First-principles data

When YGaAl2N4 (space group #156) is calculated with DFT-PBE (remark: doubtful: the cell is unstable against strain in DFT), the C11 is 263.1 GPa, the C12 is 87.65 GPa, the C13 is 90.11 GPa, the C33 is 304.3 GPa and the C44 is -5.75 GPa.

When SnGe7S2Se6 (space group Pm) is calculated with rev-vdW-DF2, the minimum distance from Sn to its nearest neighbors is 2.676 angstrom and the longest Sn–neighbour distance in the first coordination sphere is 2.767 angstrom.

We ran SevenNet-l3i5 (machine-learned potential) on InCuS (space group #28) (remark: doubtful: it includes the strain energy of another functional's geometry) and found that its heat of formation is -0.1 eV/atom.

When ordered NaTa0.5Nb0.5O3 (space group #123) (-4.5% biaxial strain in the (001) plane, other dimensions held) is calculated with DFT-PBEsol (remark: doubtful), the effective mass of electrons is 0.36 m_e.

We ran DFT-PBEsol on Ta2WMo2C5 (space group #156) and found that its volume per atom is 11 A^3/atom.

When monoclinic zirconium(IV) oxide is calculated with DFT (LDA) (remark: doubtful), the harmonic mean of the directional hole effective masses is 2.336 m_e.

When InGaSc2N4 (space group P-42m) is calculated with hybrid DFT (HSE06), the calculated VBM–CBM gap is 2.6 eV.

We ran DFT-PBE on MoSiC2 (space group #156) and found that its heat of formation is 0.2 eV/atom.